First-principles data

crystal, space group, case, method, result
In3NPAs, P3m1, -, PBEsol, average DOS within approximately ±0.4 eV of the Fermi level 0.111 states/eV per atom
In2PAs, R3m, "neutral P-on-In antisite defect (PIn) (next to 3 As and 1 P), 28-atom cell, from the pure elements", PBE, defect formation enthalpy ΔH_f 2.0 eV